First-principles data

At the DD-PBE0 on HSE06 geometries level, Sn on Si's site next to interstitial N in diamond cubic Si [Fd-3m] (charge 0, spin 1/2, about Cs symmetry, nucleus: Si with 4 Si at 2.33 to 2.36 Å, 3.75 Å from the atom with the most spin, mean of 2 alike) (remark: sensitive to the k-mesh; the isotropic part lacks core polarization) shows a Si-29 contact hyperfine constant of -19.5 MHz and a b(²⁹Si) (A∥ = a + 2b) of -3.02 MHz.
According to DD-PBE0 on HSE06 geometries, a vacancy–H defect pair (V_Si–H_i) in beta-silicon carbide (3C polytype, charge -1, spin 1, about C3v symmetry, nucleus: Si with 4 C at 1.88 to 1.89 Å, 4.65 Å from the atom with the most spin, mean of 6 alike) (remark: the isotropic part lacks core polarization) has a Si-29 contact hyperfine constant of -1.53 MHz and a b(²⁹Si) (A∥ = a + 2b) of -0.45 MHz.